Computed values

monoclinic CaCO3 (calcium carbonate) (space group P21)
functional: r²SCAN shifted to the HSE06 gap
onset of direct absorption at 1 per μm: 7.34 eV
calculated onset above band gap: 0.39 eV
onset of direct absorption at 10 per μm: 8.11 eV
direct absorption at 589 nm: 0.00 per μm
efficiency of an ideal solar cell 0.5 μm thick by direct absorption: 0.0 %

rhombohedral La6MoO12 (space group R-3)
functional: r²SCAN shifted to the HSE06 gap
onset of direct absorption at 1 per μm: 3.77 eV
calculated onset above band gap: 0.05 eV
onset of direct absorption at 10 per μm: 4.02 eV
direct absorption at 589 nm: 0.00 per μm
efficiency of an ideal solar cell 0.5 μm thick by direct absorption: 0.3 %